First-principles data

formula, case, method, "closest chlorine–tin distance, charge state +1 [Å]", "distance of the Cl atom from the lattice site, charge +1 [Å]"
tetragonal SnO, Cl_O, r²SCAN+rVV10, 2.54, 0.73